Simulation summary

When the (100) surface of FeSb2O6 (P42/mnm) (ending in 3 O over FeSb2) is calculated with r2SCAN meta-GGA, the outward displacement of the outermost O atoms relative to the slab centre is 0.03 Å.
When the (101) surface of AgCuHgGeTe4 (#82) (top layer half a plane of Hg, then Te) is calculated with r2SCAN+rVV10, the averaged surface energy E_surf is 0.42 J/m^2 and the half the trace of the mean surface stress tensor (tensile positive) is 0.0 N/m.
We ran r2SCAN with HSE06 band edges on Mg_Ga in ZnGaAlO4 (#74) (remark: further charges may be stable) and found that its number of singly occupied orbitals in the 0 charge state is 1 and its number of singly occupied orbitals in the -1 charge state is 0.00.
We ran r2SCAN+rVV10 on a disordered solid solution of MoxHf1−xSe2 (x = 0.95) (#160) and found that its mean nearest-neighbor Mo–Se bond distance is 2.53 Å and its mean nearest-neighbor Hf–Se bond distance is 2.62 Å.
When N_O in Ba4Hf3O10 (#139) (4c position, (x, y, z) = (0, 0.5, 0)) is calculated with r2SCAN with HSE06 band edges, the number of singly occupied orbitals in the +1 charge state is 2, the number of singly occupied orbitals in the 0 charge state is 1 and the number of singly occupied orbitals in the -1 charge state is 0.00.
We ran HSE06 hybrid DFT on a N_O-Va_Al pair in rhombohedral perovskite LaAlO3 (remark: N_O–v_Al(+5) may not be converged) and found that its total magnetic moment in charge state +5 is 1 Bohr magnetons.
When the (110) surface of chalcopyrite AgAlS2 (I-42d) (ending in S over AgAl) is calculated with r2SCAN meta-GGA, the outward displacement of the outermost S atoms relative to the slab centre is 0.34 Å.
We ran r2SCAN+U on the (010) surface of CsMn2V2O7Cl (#28) (top layer half a plane of Mn2Cl2, then Cs, from the bulk band edges) and found that its E_vac − E_CBM is 3.61 eV.
We ran HSE06 hybrid DFT on AgTaO(SeO3)2 (Cmcm) and found that its calculated monolayer band gap is 3.86 eV.
When the (100) surface of LaRh2SnGe (#129) (top layer LaRh2SnGe, then LaRh2SnGe) is calculated with r2SCAN meta-GGA, the average surface stress (fxx + fyy)/2 (positive in tension) is 1.7 N/m.
We ran r2SCAN meta-GGA on C on B's site next to a vacancy of B in h-BN (P63/mmc) and found that its (0/−) acceptor level above the valence band is 2.10 eV and its (−/2−) double acceptor level above the valence band is 3.64 eV.
When the (201) surface of HfZr4TiSi4 (#83) (top layer 2 Si, then 2 Zr) is calculated with r2SCAN meta-GGA, the outward displacement of the outermost Si atoms relative to the slab centre is 0.01 Å.
When interstitial In diffusion in diamond-cubic Ge (q = +1) is calculated with r2SCAN meta-GGA, the energy barrier for three-dimensional migration is 1.23 eV.
We ran r2SCAN with HSE06 band edges on Al_Mg in Mg4ZrN4 (#2) (2i site, fractional coordinates 0.26, 0.74, 0.5, growth regime where this defect forms most readily) and found that its formation energy at the VBM for charge state +1 is -1.58 eV and its formation energy at the VBM for charge state 0 is 0.81 eV.
We ran r2SCAN+rVV10 with HSE06 band edges on Bi_S in BiScS3 (#11) (2e (0.73, 0.25, 0.97)) (remark: further charges may be stable) and found that its photoluminescence linewidth at 300 K for recombination of a conduction-band electron with the defect in charge state 0 is 0.32 eV.
We ran r2SCAN meta-GGA on the (10-1) surface of Cs2KRh(CN)6 (#14) (top layer N, then CN and CN, from the bulk band edges) and found that its ionization potential is 7.97 eV.